cubic Laves phase TiCo2, As_Co defect, 1 in 16; r²SCAN; N(E) within ~0.4 eV of E_F: 1.268 states/eV per atom
tetragonal TiWRu3Co3 (space group P4mm), Ti_Co⁰ defect (next to 6 Co, 2 Ru, 2 Ti and 2 W), 32-atom cell; r²SCAN; N(E) within ~0.4 eV of E_F: 0.996 states/eV per atom
tetragonal CaY2Cu (space group P4/mmm), Y_i⁰ defect, 32-atom cell; GGA-PBEsol; N(E) within ~0.4 eV of E_F: 1.252 states/eV per atom
cubic perovskite BaNbO3 (space group Pm-3m), Zn substituting for Nb, 1 in 8; HSE (remark: doubtful); N(E) within ~0.4 eV of E_F: 0.137 states/eV per atom
alpha-cobalt (space group P63/mmc), Al_Co defect, 1 in 36; GGA-PBEsol; N(E) within ~0.4 eV of E_F: 0.999 states/eV per atom; spin polarization ratio near the Fermi energy: -43.62 %; largest on-site spin moment: 1.653 μB
tetragonal Ta2NbGa2 (space group P4/mbm), Hf_Ta defect, 1 in 12; GGA-PBEsol; N(E) within ~0.4 eV of E_F: 0.403 states/eV per atom
tetragonal Hf2Pt9Zn (space group P4/mmm); HSE; N(E) within ~0.4 eV of E_F: 0.411 states/eV per atom
tetragonal TaNb2Mn3 (space group P4/mmm), H_i⁰ defect, 24-atom cell; AM05; N(E) within ~0.4 eV of E_F: 0.562 states/eV per atom
tetragonal MnIr2Co (space group P4/mmm); GGA-PBEsol; N(E) within ~0.4 eV of E_F: 1.079 states/eV per atom; spin polarization ratio near the Fermi energy: 41.25 %; largest on-site spin moment: 2.409 μB
tetragonal Ni9ZnGa2 (space group P4/mmm), Co_Ni defect (site 3 of 4), 1 in 36; r²SCAN (remark: doubtful: the run may have ended in a false, metastable or unconverged electronic or spin state); N(E) within ~0.4 eV of E_F: 0.718 states/eV per atom; spin polarization ratio near the Fermi energy: -55.04 %; total spin moment per cell: 14.97 μB; largest on-site spin moment: 1.950 μB
hexagonal GaAl2C (space group P63/mmc), Si_Ga defect, 5.56% Si; vdW-DF3-opt1; N(E) within ~0.4 eV of E_F: 0.242 states/eV per atom
rhombohedral YZrN2 (space group R-3m), Hf_Zr defect, 1 in 7; HSE; N(E) within ~0.4 eV of E_F: 0.181 states/eV per atom
V3S2, 2D sheet; DFT-LDA; N(E) within ~0.4 eV of E_F: 0.802 states/eV per atom
hexagonal Sc3Cu2Zn3 (space group P-62m); r2SCAN+D3(BJ)-ATM; N(E) within ~0.4 eV of E_F: 0.728 states/eV per atom
monoclinic InAl3N3As (space group Pm), Te_As defect, 1 in 4; mTASK; N(E) within ~0.4 eV of E_F: 0.079 states/eV per atom
trigonal Ta2MoAl8Ni (space group P3m1); HSE; N(E) within ~0.4 eV of E_F: 0.194 states/eV per atom